Simulation summary

Task: estimate the transition-state theory on rev-vdW-DF2//r2SCAN+rVV10 result for the reaction O-Y(MeCp)2* + H2O → O-Y(MeCp)(OH)* + MeCpH (co-reactant's ligand exchange; following O-H* + Y(MeCp)3 → O-Y(MeCp)2* + MeCpH; the grafted Y is bonded to one O and one OH of the surface) on OH-terminated α-cristobalite SiO<sub>2</sub>(101) with 4.9 OH nm⁻² as single silanols (slab area 1.63 nm² per cell) (remark: r2SCAN+rVV10 missed its lab check on barriers; the products lie above the transition state).
Answer: log10 of the rate constant (s⁻¹) for reaction from the adsorbed state at 400 °C 7.8

Task: estimate the transition-state theory on r2SCAN+rVV10 result for the etch step (*N)SiF3 + HF(g) + NH3(g) → *NH + NH3(g) + SiF4(g) (HF breaking the last Si-N back bond, with NH3 as the proton's relay; once the site has reacted with 2 HF) on amorphous Si3N4 with 4.3 NH2 and 4.3 NH per nm² (at the Si that starts bonded to F at 1.57, F at 1.58, F at 1.59 and N at 1.68 Å, whose 1.68 Å bond breaks, 1.16 nm² cell) (remark: this method missed its lab check on barriers; a higher saddle may lie on the way; a lower path may exist; its edge-sharing tetrahedra may be unusually reactive; one patch of a glass that a learned potential made; one site of one small amorphous model; the reference surface relaxed to a lower form; the surface is metastable, as it has a lower form).
Answer: log10 of the rate constant in s⁻¹ for reaction from the adsorbed state at 25 °C -26.9, log10 of the rate constant in s⁻¹ for reaction from the adsorbed state at 250 °C -10.3 and log10 of the rate constant in s⁻¹ for reaction from the adsorbed state at 600 °C -1.4